Calculated properties

Formula & Space group & Case & Functional & Remark & Result \\
\hline
conversion of adsorbed Al(CH$_{3}$)$_{2}$ and adsorbed CoCl$_{2}$ into adsorbed Al(CH$_{3}$)$_{2}$Cl and adsorbed CoCl on Al/Co-terminated CoAl(110) & - & - & harmonic transition-state theory on rev-vdW-DF2 & this method missed its lab check on barriers; the saddle has no imaginary mode on a rigid slab; close to its periodic image, so may depend on the cell's size; a lower path, on which other bonds change too, may exist; the barrier may be too low, as DFT didn't follow the whole path & log10(k$_{f}$/s⁻¹) at 200 °C, per site at unit coverages 7.7; log10(k$_{f}$/s⁻¹) at 300 °C, per site at unit coverages 8.4; log10(k$_{f}$/s⁻¹) at 400 °C, per site at unit coverages 8.9 \\
perovskite-structured CaZrO$_{3}$ & - & (001) film at +3% biaxial strain, space group Cc, pseudocubic axes a ≤ b & DFT-LDA & not checked against measurements & mean Zr polar displacement along the a axis 0.140 Å; average polar displacement of Zr along b 0.140 Å; average polar displacement of Zr along c 0.096 Å; polarization estimated from nominal ionic charges 50.1 μC/cm² \\
interstitial molecular N$_{2}$ in amorphous In-Ga-Zn-O with In:Ga:Zn of 10:1:1 & - & at a site beside a void where it rests at charge 0 as an N2 molecule, with N bonded to In at 2.61 Å, In at 2.63 Å, and N bonded to Zn at 2.23 Å, Fermi level at the conduction band minimum, against N2 gas & HISS & a learned potential made the glass; not checked against measurements; without dispersion; one site in one model & formation energy in charge state 0 1.42 eV \\
alpha-SnO & - & aluminum replacing tin & DD-RSH-CAM & - & nearest-neighbour distance d$_{NN}$ of Al (neighbour: O), charge +1 1.81 Å; Al dopant offset from the lattice site at q = +1 0.93 Å \\
monoclinic HfO$_{2}$ & - & complex of the hydrogen interstitial and the hydrogen interstitial, net spin 1 μB at charge -1 and 0 μB at charge -2, in a metastable form at charge -2 & r2SCAN + one-dimensional multiphonon theory with HSE06 coupling & one charge is never the lowest (negative U); the pair isn't bound at some charges; one vibration describes it poorly; the carrier changes its orbital on the way; from an extrapolated curve; such values missed their lab check badly, and real capture can be far faster & direct non-radiative multiphonon capture cross-section for electrons at room temperature, defect initially in charge state -1 5.1e-18 cm² \\
CH$_{4}$(ads) → CH$_{3}$(ads) + H(ads) on Ru(0001) at a CH precoverage of 13.8 nm⁻² & - & 1.02 nm² cell & rev-vdW-DF2 & not checked against measurements & reaction energy E$_{rxn}$, non-interacting separate adsorbates 1.58 eV \\
reaction Cu(hfac)2* → Cu(hfac)* + hfac* on Al-terminated θ-CuAl2(001) precovered with 2.7 C2H5 per nm² & - & 1.83 nm² cell, hfac: hexafluoroacetylacetonate & RPBE//rev-vdW-DF2 & the surface itself rearranges; DFT didn't follow the whole path & transition-state energy relative to the gas-phase reactant -1.32 eV \\
ferroelectric NbLiO$_{3}$ & R3c & hydrogen replacing oxygen & DD-RSH-CAM & this method missed its lab check & transition level ε(+1/+3) measured from the VBM 4.03 eV; transition level ε(+1/+3) measured down from the CBM 2.27 eV; transition level ε(0/+1) measured from the VBM 4.99 eV; transition level ε(0/+1) measured down from the CBM 1.31 eV \\
second intermediate in the aqueous cleavage of the Ge-O bond of Ge(OH)3-OGeH3 (a cluster model of GeO2) by HF with H3O⁺ & - & 3 further explicit waters, etchant at 1 mol/L, its parts already together, associative path; at this point: adduct & B3LYP-D4/C-PCM & - & germanium–oxygen separation along the bond to the leaving group 1.946 Å; Ge–F distance to the incoming group 1.866 Å; entering group–reaction centre–leaving group bond angle 180 deg \\
a-InGaZnO (In:Ga:Zn = 3:2:1) & - & O atom (bonded to 3 In and 1 Ga; 3.38 Å from the defect) at an O vacancy holding one H (charge +1; as H on metal; the missing O was bonded to 2 In and 2 Ga; nearest metals In at 2.0 Å, Ga at 2.3 Å, In at 2.3 Å, Ga at 2.4 Å and In at 2.9 Å) & HSE06 on r2SCAN geometries & such values missed their lab check; a learned potential made the glass; the sign means little, as η is near 1 & NQCC C_Q for ¹⁷O -2.80 MHz \\
Si & Fd-3m & recoiling Si atom, bonded to 4 Si, 144-atom cell at 0 K, kicked about 3° off [211], 22° from pointing at a bonded neighbour, on a line that passes 0.9 Å from the Si atom 2.2 Å ahead & r2SCAN molecular dynamics & not checked against measurements; may be too low, as the damage wasn't relaxed; from the kinematics of one head-on collision with a free atom & kinematic threshold energy E$_{th}$ of incident H ions for any lasting lattice damage 112 eV; kinematic threshold energy E$_{th}$ of incident He ions for any lasting lattice damage 34.3 eV; kinematic threshold energy E$_{th}$ of incident B ions for any lasting lattice damage 18.7 eV; kinematic threshold energy E$_{th}$ of incident F ions for any lasting lattice damage 15.6 eV; kinematic threshold energy E$_{th}$ of incident Ar ions for any lasting lattice damage 15.5 eV; kinematic threshold energy E$_{th}$ of incident As ions for any lasting lattice damage 18.9 eV \\
Hf-substitutional Ti in freestanding ML 1T-HfS$_{2}$ & - & - & dielectric-dependent range-separated hybrid r2SCAN & such values missed their lab check & transition level ε(−1/0) measured from the VBM 2.14 eV; transition level ε(−1/0) measured down from the CBM 0.92 eV; defect level ε(0/-1) with respect to the vacuum level -5.36 eV \\
clean (110) facet of W & - & reaction HfCp(OMe)3 → C8H13HfO3* + H* (by C-H scission; HfCp(OMe)3 = (cyclopentadienyl)trimethoxohafnium) at a full inhibitor layer of aniline (bound by aniline → C6H6N* + ½ H2; 2.0 per nm²), 1.48 nm² cell & r2SCAN+rVV10 & not checked against measurements & apparent barrier (transition state vs. separated reactants) -0.48 eV; barrier height measured from the adsorbed state 0.64 eV; ΔE‡ shift of the TS level by the inhibitor (inhibited − uninhibited, best site on each) 2.81 eV; energy of the adsorbed products relative to the separated reactants -1.32 eV \\
monoclinic MoAs$_{2}$ & C2/m & r2SCAN structure, axes b < c < a & PBEsol + Boltzmann transport with a constant relaxation time & the same calculation in r2SCAN missed its lab check on Hall coefficients for a constant mean free path; a component's sign depends on the scattering that is assumed; so anisotropic that a polycrystal's value can lie far from the mean & orientation-averaged normal Hall coefficient at 295 K (low field, negative for n-type conduction) -1.29 ×10⁻¹⁰ m³/C \\
tetragonal Zr$_{2}$Si & I4/mcm & - & RPBE & not checked against measurements & electron-phonon coupling constant λ 0.245; transport electron-phonon coupling constant λ$_{tr}$ along a 0.250; λ$_{tr}$ along the c axis 0.275; ω$_{ln}$ (log-averaged phonon frequency) 20.1 meV \\
fluorinated β-phase Ga$_{2}$O$_{3}$(010) with 11.6 F per square nanometre & - & reaction Ga(OH)3* → Ga vacancy + Ga(OH)3(g) at a top Ga atom (originally bonded to 3 F and 2 O), 1.37 nm² cell & rev-vdW-DF2//r2SCAN+rVV10 & not checked against measurements; a state may be metastable; the surface is metastable, as it has a lower form & energy required for desorption of the etch product 4.69 eV \\
wurtzite CoO(0001) with 5.7 bridging OH per nm² (a model of native cobalt oxide) & - & bis(ethylcyclopentadienyl)ruthenium adsorbed on a full inhibitor layer of butanethiol (bound by BuSH + OH* → C4H9S* + H2O; 5.7 per nm²), less one molecule per cell,, 1.40 nm² cell & rev-vdW-DF2//r2SCAN+rVV10 & not checked against measurements; this method nearly closes the oxide's gap & molecular ΔE$_{ads}$ (negative for binding) -0.52 eV \\
amorphous InGaO_x (In/Ga = 1/5) & - & O atom (bonded to 2 In and 2 Ga; 3.51 Å from the defect) at interstitial H (charge -1; as H on metal; nearest metals Ga at 1.7 Å, In at 2.0 Å, Ga at 3.1 Å, Ga at 3.2 Å and Ga at 3.2 Å) & r2SCAN meta-GGA & not checked against measurements; a learned potential made the glass; usually not the lowest form at this charge; includes a lasting rearrangement of the glass; without the cell's charged background, about 0.2 eV higher per unit of positive charge; with the core hole its sign may differ & initial-state oxygen 1s core-electron binding energy minus its mean value in the film without defects 0.25 eV; change in the atom's initial-state O 1s binding energy on introducing the defect 0.22 eV \\
TiO$_{2}$ (rutile phase, 8-f.u. supercell, 6 Ti replaced with Zr) & - & one quasi-random cell, stress-free, space group Cm & DD-PBE0 on r2SCAN+rVV10 geometries & not checked against measurements & theoretical E$_{g}$ 4.41 eV \\
the gas-phase reaction HfI4 → HfI3 + I & - & - & CCSD(T)//PBE0-D3(BJ) & not checked against measurements & ΔH$_{diss}$(298 K) of the bond 358.5 kJ/mol \\
a-InGaZnO (In:Ga:Zn = 2:1:2) & - & O atom (bonded to 3 Zn; 3.30 Å from the defect) at an O vacancy holding one H (charge -1; as H on metal; the missing O was bonded to 2 In and 2 Zn; nearest metals In at 2.2 Å, In at 2.2 Å, Zn at 2.5 Å, Zn at 2.9 Å and Zn at 3.0 Å) & LAK on r2SCAN geometries & such values missed their lab check; a learned potential made the glass; it may ionize in a larger cell; metals trap two of the electrons, and in HSE06 such forms are almost never as stable as charge +1; includes a lasting rearrangement of the glass & NQCC C_Q for ¹⁷O 4.78 MHz \\
isolated neutral Kr–Bi atom pair & - & lowest electronic state found, head-on collision, by centre-of-mass energy & scalar-relativistic MP2 & not checked against measurements; lacks spin-orbit coupling, which matters here & classical turning point at 1 eV 2.811 Å; classical turning point at 3 eV 2.362 Å; classical turning point at 10 eV 1.928 Å; classical turning point at 30 eV 1.602 Å; classical turning point at 100 eV 1.262 Å \\
isolated neutral Y–Au atom pair & - & lowest electronic state found, relative to the separate atoms & scalar-relativistic MP2 & not checked against measurements & E$_{int}$ at R = 0.35 Å 10416.8 eV; E$_{int}$ at R = 0.4 Å 7177.2 eV; E$_{int}$ at R = 1 Å 250.9 eV; E$_{int}$ at R = 1.1 Å 157.0 eV; E$_{int}$ at R = 1.2 Å 99.41 eV; E$_{int}$ at R = 1.3 Å 63.34 eV \\
an O vacancy near the interface of amorphous Al2O3 on amorphous SiO2 & - & 2.1 Å into the amorphous Al2O3 from interface 1 & HISS & one site in one model; a metastable level in HSE06; an unsure charge correction; a lower structure may be missing; the same calculation in HSE06 missed its lab check & (+2/+1) charge transition level above the VBM of amorphous Al$_{2}$O$_{3}$ 5.13 eV \\
CH$_{2}$C + O → CHC + OH reaction with all species adsorbed on Mo(111) & - & - & harmonic transition-state theory on r2SCAN+rVV10//rev-vdW-DF2 & the same calculation in rev-vdW-DF2 missed its lab check on barriers & log10(k$_{f}$/s⁻¹) at 200 °C, per site at unit coverages 4.7; log10(k$_{f}$/s⁻¹) at 300 °C, per site at unit coverages 6.1; log10(k$_{f}$/s⁻¹) at 400 °C, per site at unit coverages 7.1; log10 k$_{b}$ (s⁻¹ per site, unit coverages) at 300 °C 4.0 \\
C2 adsorbed on Si-terminated TaSi2(10-12) & - & - & rev-vdW-DF2 & - & minimum bond length from adsorbed-species carbon to surface silicon 1.93 Å; minimum bond length from adsorbed-species carbon to surface tantalum 2.21 Å; r(C–C) within the adsorbate 1.46 Å \\
AlN (wurtzite), Be content 16.7% and Hf content 16.7% of cation sites & - & stress-free, one quasi-random Al32Be8Hf8N48 cell & r2SCAN+rVV10 & - & mean in-plane Born effective charge of N (plane normal to c) -2.64 e; mean Z*$_{33}$ of N (3 ∥ c) -2.87 e \\
Si$_{3}$N$_{4}$ film on the Si(001) substrate & - & Si atom (bonded to 1 H at 1.50 Å and 4 N at 1.78 to 1.91 Å; bonded to the added H; 1.5 Å into the amorphous Si3N4 from the interface) at interstitial H (charge -1; 1.1 Å into the amorphous Si3N4 from the interface) in a stack & PBEsol ΔSCF on HSE06 geometries & atoms' shifts narrowly missed their lab check; one small model of the interface; the frozen core made Si's shifts 12% too large in test molecules; includes this model's interface dipole & silicon 2p core-electron binding energy relative to its average inside the Si with the defect absent 1.24 eV; initial-state contribution to the Si 2p core-level shift relative to the mean line position inside the defect-free Si 0.19 eV; final-state contribution to the Si 2p core-level shift relative to the mean line inside defect-free Si 1.05 eV \\
AlN(0001), with three F for every four top Al atoms & - & etch step *AlF2 + HF(g) → *AlF2-F + H (on 1 N) (HF splitting its H-F bond), 1.00 nm² cell & r2SCAN+rVV10 & the polar slab has an unscreened field & Al-F distance at the transition state (a bond that the reaction forms) 1.80 Å; scissile F–H bond length in the transition structure 1.08 Å; transition-state imaginary frequency ν‡ (lower limit) 707 cm⁻¹ \\
H-elimination step cyclo[CH$_{2}$CH$_{2}$CH$_{2}$CHCH]* → cyclo[CH$_{2}$CH$_{2}$CHCHCH]* + H* on an Ir(111) slab & - & - & harmonic transition-state theory on r2SCAN+rVV10//rev-vdW-DF2 & the same calculation in rev-vdW-DF2 missed its lab check on barriers & log10 of the forward rate constant in s⁻¹ at 200 °C 9.3; log10 of the forward rate constant in s⁻¹ at 300 °C 10.1; log10 of the forward rate constant in s⁻¹ at 400 °C 10.6; log10 k$_{b}$ (s⁻¹ per site, unit coverages) at 300 °C 6.4; log10 of the reaction probability per gas-surface collision at 300 °C 0.0 \\
wurtzite CdSe & - & silicon replacing selenium, with the pure elements as reservoirs & r2SCAN+rVV10 with HSE06 band edges & not checked against measurements & formation energy for E$_{F}$ in the middle of the band gap 4.22 eV; favoured charge state with the Fermi energy at the middle of the band gap 0.00 e \\
adsorbed Cu monomer on Rh(111) stretched biaxially by 1.5% & - & - & transition-state theory on PBEsol & not checked against measurements & site-to-site jump frequency per path along the easiest direction at 25 °C 1.6e+10 s⁻¹; site-to-site jump frequency per path along the easiest direction at 100 °C 4.2e+10 s⁻¹ \\